At the DD-PBE0 level, an O vacancy in amorphous InGaZnO4 (168-atom sample no. 5, Fermi level at the conduction band minimum, against ½O2) (remark: a learned potential made the glass; not checked against measurements; corrected for the glass's own relaxation) shows an E_f at the most stable site (q = +2) of 3.22 eV. According to CCSD(T)//ωB97X-D3(BJ), gaseous SbH2(OEt) (name: ethoxodihydridoantimony) (remark: not checked against measurements) has a vertical IE of 9.73 eV, an adiabatic ionization potential of 8.92 eV, an adiabatic electron affinity (AEA) of 0.03 eV and a vertical photodetachment energy of the anion of 1.43 eV. According to PBE0-D3(BJ)//ωB97X-D3(BJ), bond scission in a free (SiF₃)₂O molecule to form SiF₃O and SiF₃ (parent molecule: hexafluorodisiloxane) (remark: not checked against measurements) has a BDE at 0 K of 6.17 eV. At the r2SCAN meta-GGA level, the Σ = 3 asymmetrical [11̄0] tilt boundary (551̄)/(117) in b.c.c. tungsten (remark: not checked against measurements) shows a work of separation of 5.88 J m⁻². At the GGA-PBEsol level, the Ru vacancy on Ru/Si-terminated Pnma Ru2Si(010) (ideal cut) (remark: not checked against measurements; this ideal face wouldn't be stable in equilibrium) shows a ΔEf^eff vs. stoichiometric bulk at 300 °C of 0.86 eV. At the r²SCAN+rVV10 level, polar orthorhombic (Pca21) ZrO₂ with Lu on 18.8% of the cation sites and compensating vacancies on 4.69% of the O sites (stress-free, one quasi-random Zr26Lu6O61 cell, single domain, axis 1 the long one and 3 along the polarization as counted from fluorite) (remark: not checked against measurements; the polar phase is strongly distorted) shows a piezoelectric coefficient d31 of 2.7 pm/V, a piezoelectric coefficient d32 of -3.0 pm/V, a piezoelectric coefficient d15 of 3.1 pm/V and a piezoelectric coefficient d24 of 8.8 pm/V. According to HSE06 on r²SCAN geometries, an O atom (bonded to 4 In; 2.57 Å from the defect) at an O vacancy holding two H (charge 0; as two H on metals; the missing O was bonded to 2 In, 1 Ga and 1 Zn; nearest metals Ga at 2.2 Å, Zn at 2.2 Å, In at 2.2 Å, In at 2.3 Å and In at 3.6 Å) in amorphous In-Ga-Zn-O (In:Ga:Zn = 10:1:1) (remark: such values missed their lab check; a learned potential made the glass) has a ¹⁷O quadrupolar coupling constant C_Q of -3.46 MHz. According to rev-vdW-DF2//r²SCAN+rVV10, AlMe3 adsorbed on Ge(100)-(2×1), with one OH and one H on each dimer, and every OH on the same side of the row (coverage 0.78 per nm², reacted: split into AlC2H7O (with OH from the surface, on O) and CH3 (on Ge), 1 Al-C bond opened) (remark: not checked against measurements; counts from the monomer, though the vapour can be largely dimers; other products may be lower) has a reactive adsorption energy from the gas (negative if exothermic) of -2.45 eV. According to LAK on r²SCAN geometries, an O atom (neighbours Ga at 1.90 Å (which has 4 O), Zn at 1.92 Å (4 O), In at 2.12 Å (5 O), In at 2.40 Å (6 O); 2.36 Å from the defect) at interstitial H (charge 0; as H on metal; nearest metals Zn at 1.7 Å, In at 2.5 Å, Ga at 2.6 Å, In at 2.7 Å and In at 2.7 Å) in amorphous In-Ga-Zn-O (In:Ga:Zn = 2:1:1) (remark: a learned potential made the glass; this form is never the stable one in HSE06) has an oxygen-17 isotropic hyperfine coupling (HFC) of -48.7 MHz, a smallest-magnitude principal value of the ¹⁷O hyperfine tensor of -30.3 MHz, a ¹⁷O hyperfine tensor eigenvalue of second-largest magnitude of -30.5 MHz and a largest-magnitude principal value of the ¹⁷O hyperfine tensor of -85.4 MHz. At the r²SCAN+rVV10 level, the reaction Mo(cht)(CO)3 → Mo(cht)(CO)2* + CO* (Mo(cht)(CO)3 = tricarbonyl(cycloheptatriene)molybdenum) at a full inhibitor layer of 3-hexyne (bound by hexyne → C6H9* + ½ H2; 3.3 per nm²) on pristine Mo(110) (1.54 nm² cell) (remark: not checked against measurements) shows a final-state energy with products adsorbed, relative to reactants at infinite separation of -0.44 eV. According to r2SCAN meta-GGA, nickel monoaluminide (NiAl) in Pm3̄m (in tension along [111], other stresses relaxed) has an interatomic distance of the most elongated Ni-Al neighbor pair at 0% strain in tension of 2.477 Å, an interatomic distance of the most elongated Ni-Al neighbor pair at 1% strain in tension of 2.502 Å, an interatomic distance of the most elongated Ni-Al neighbor pair at 2.5% strain in tension of 2.539 Å, an interatomic distance of the most elongated Ni-Al neighbor pair at 5% strain in tension of 2.601 Å, an interatomic distance of the most elongated Ni-Al neighbor pair at 7.5% strain in tension of 2.663 Å and an interatomic distance of the most elongated Ni-Al neighbor pair at 10% strain in tension of 2.725 Å. At the PBE0-D3(BJ)/SMD//B3LYP-D4 level, the aqueous cleavage of the Si-O bond of Si(CH3)(OH)2-OSiH3 (a cluster model of a low-k organosilicate) by NH2OH (by its O) (3 further explicit waters, etchant at 1 mol/L, associative path) (remark: this method missed its lab check) shows a Gibbs free energy of association of the separated reactants into the reactant complex at 25 °C of 13.5 kJ/mol, a first transition-state free energy referenced to the reactants at infinite separation (silicon–oxygen bond formation, 25 °C) of 55.5 kJ/mol, a Gibbs energy of the addition intermediate at 25 °C measured from the isolated reactants of 51.7 kJ/mol, a ΔG_TS2 relative to the free reactants (Si-O breaking, T = 25 °C) of 95.3 kJ/mol and a relative Gibbs energy of the post-reaction complex (25 °C, separated reactants as zero) of 36.2 kJ/mol.